Compound & Space group & System & Method & net magnetic moment μ [μ_B/atom] \\
\hline
BiTl$_{2}$FeO$_{6}$ & P1, No. 1 & ↑↑↓ spin order & HSE06 & 0.17 \\